| formula | symmetry | case | theory | remark | substitution energy E_sub [eV] |
|---|---|---|---|---|---|
| Si3C | P-4m2 | P dopant on a Si site (next to 4 Si), under +1.2% of biaxial strain in the (001) plane, 1 in 24 | GGA-PBEsol | - | -0.93 |
| CsRb3H4 | Pm-3m | Ba substituting for Cs, 1 in 4 | PET-OMat-S+D3(BJ) (machine-learned potential) | - | -0.39 |
| Sc6NiTe2 | P31m | Br dopant on a Te site, 1 in 6 | r²SCAN | doubtful: it includes the strain energy of another functional's geometry | 1.02 |
| NaZrAl4 | Pm | Hg substituting for Al (site 1 of 4), 1 in 16 | GGA-PBEsol | - | 0.01 |
| Mg3Zn2O5 | I4/mmm | Cd dopant on a Mg site (site 1 of 2), 1 in 15 | PET-OMAD-S (machine-learned potential) | - | 4.06 |
| GaAlAs2 | P3m1 | Sn dopant on a Ga site (site 3 of 3), 1 in 9 | GGA-PBE | doubtful: it includes the strain energy of another functional's geometry | 1.22 |
| zinc-blende AlP | F-43m | Si substituting for Al, 1 in 16 | PET-MAD-S 1.6 (machine-learned potential) | - | 1.10 |
| RhPtNiAl3 | C2 | Ag dopant on a Ni site, 1 in 4 | GGA-PBEsol | - | 1.22 |
| CuZnO2 | P3m1 | N dopant on an O site (next to 3 Cu and 1 Zn), 1 in 18 | SevenNet-0 (machine-learned potential) | - | 2.78 |
| B3Al4NAs6 | Cm | In dopant on a B site (site 1 of 3), 1 in 9 | AM05 | doubtful: it includes the strain energy of another functional's geometry | -0.64 |
| Ru2PS2Br | P21 | Se dopant on a Br site, 1 in 4 | r²SCAN | - | -0.13 |
| Cd5STe4 | Cm | Al dopant on a Cd site (site 4 of 5), 1 in 15 | PET-OMat-S (machine-learned potential) | - | 0.30 |
| MgZn4O5 | I4/mmm | Cu dopant on a Zn site (site 2 of 2), 1 in 20 | PET-OMat-S+D3(BJ) (machine-learned potential) | - | 2.16 |
| Pt8In2As | P4/mmm | Ga dopant on an In site, 1 in 8 | r²SCAN | - | 0.09 |
| TaS2 | - | Cl dopant on a S site in a sheet, 1 in 24 | GGA-PBEsol | doubtful | -0.48 |
| Ga4Al3As7 | R3m | Cd dopant on an Al site (site 2 of 3), 1 in 9 | r²SCAN | - | 1.65 |
| Ti2SiGe | C2/m | Sb dopant on a Si site, 1 in 7 | PET-OMAD-S (machine-learned potential) | - | 0.55 |
| Mo2SSeTe2 | P3m1 | P dopant on a S site, 1 in 4 | PBE+D3(BJ) | - | 1.22 |
| LaNbO4 | I41/a | Zr substituting for La, 1 in 4 | GGA-PBEsol | doubtful: it includes the strain energy of another functional's geometry | 1.72 |
| CuPt-ordered Ga2AsSb | R3m | Ge substituting for As, 1 in 7 | GGA-PBE | doubtful: it includes the strain energy of another functional's geometry | 0.75 |
| fcc Rh | - | substitutional Cd, 1 in 27 | MACE-MPA-0 (machine-learned potential) | - | 0.51 |
| HfTi4N5 | R-3m | Zr dopant on a Hf site, 1 in 4 | r²SCAN | - | 0.03 |
| TiMoC | P3m1 | N dopant on a C site, 1 in 9 | vdW-DF | doubtful: it includes the strain energy of another functional's geometry | -1.46 |
| Al2Se2ClBr | Pmm2 | O dopant on a Br site, under -1.2% of biaxial strain in the (001) plane (on the ordered crystal's own axes), 1 in 4 | PBE+D4 | doubtful: it includes the strain energy of another functional's geometry | -0.93 |
| BiSbSe2Te | Cm | P substituting for Se (site 1 of 4), 1 in 12 | DFT-LDA | - | 1.20 |
| Ga2BP3 | Cc | Se dopant on a P site (site 2 of 3), 1 in 18 | optB88-vdW | doubtful: it includes the strain energy of another functional's geometry | 1.04 |
| SnGe3C4 | Pm | Al dopant on a Ge site (site 1 of 3), 1 in 12 | GGA-PBE | - | -0.90 |
| W2AlN | P63/mmc | C dopant on a N site, 1 in 8 | GGA-PBE | - | 0.25 |
| Pt2Ni6GeSi3 | Pm | As dopant on a Si site (site 1 of 3), 1 in 6 | GGA-PBEsol | - | 1.55 |
| SrZn2As2 | P-3m1 | Si dopant on an As site, 1 in 12 | PET-MAD-S 1.6+D3(BJ) (machine-learned potential) | - | 1.91 |
| ScInSi2O7 | C2 | Pb dopant on an In site, 1 in 4 | r²SCAN | doubtful: it includes the strain energy of another functional's geometry | 2.58 |
| GeSiC2 | P3m1 | As substituting for C (next to 3 Si), 1 in 18 | PBE+D3 | doubtful: it includes the strain energy of another functional's geometry | 1.77 |